DFT results

Crystal, Symmetry, Case, Method, Remark, Result
diamond cubic silicon, -, "Li(i)-V(Si) complex, net spin 2 μB at charge -1 and 1 μB at charge -2", HISS, the spin is unsure; such values missed their lab check, "vertical excitation energy from the defect level to the CBM, initial charge state -2 0.38 eV; vertical luminescence energy for valence-band hole capture, initial defect charge -2 1.04 eV"
wurtzite zinc oxide, P63mc, "N(i), net spin 2 μB at charge +1 and 1 μB at charge 0", HSE06, such energies were too low in their lab check, "vertical excitation energy from the defect level to the CBM, initial charge state 0 1.64 eV; vertical luminescence energy for valence-band hole capture, initial defect charge 0 0.90 eV"
m-hafnium oxide, -, "Ru(i), net spin 1 μB at charge -1 and 0 μB at charge -2", r²SCAN, one charge is never the lowest (negative U); such energies were too low in their lab check, "vertical excitation energy from the defect level to the CBM, initial charge state -2 1.66 eV"
HfZrO4, Pc, "W on Hf's site, net spin 2 μB at charge 0 and 3 μB at charge -1", HISS, such values missed their lab check, "vertical excitation energy from the defect level to the CBM, initial charge state -1 2.60 eV"